compound & system & method & remark & shortest adsorbate-surface Ga(ads)···O(surf) contact (non-bonded) [angstrom] & maximum change in Ga–C bond length upon adsorption [angstrom] \\
\hline
GaMe3 adsorbed on 4H-SiC(0001), with one OH on each top Si atom & coverage 1.02 per nm², intact & r²SCAN+rVV10 & an idealized termination & 2.61 & 0.013 \\